Calculated properties

## α-Al2O3 in R-3c, La on Al's site next to La on Al's site, in its lowest form at each charge
DFT (r2SCAN) results
remark: the supercell may bias an open shell's anisotropy; not checked against measurements
rate of change of the formation energy with equibiaxial tensile strain in (001), charge -1, Fermi level at the top of the valence band: -1324 meV/%
strain sensitivity of the defect formation energy under [100] uniaxial tensile stress, signed minimum over orientations (q = -1, Fermi level at VBM): -517 meV/%
upper limit over orientations of the formation energy vs. tensile strain slope, uniaxial stress along [100], charge -1, Fermi energy at the valence band edge: -427 meV/%

## InAl3P4 in P-43m, Cd on In's site, an ordered alloy
DFT (r2SCAN) results
number of unpaired electrons per defect of charge 0: 1
number of unpaired electrons per defect of charge -1: 0.0
Cd local moment for q = 0 (PAW sphere): 0.04 μB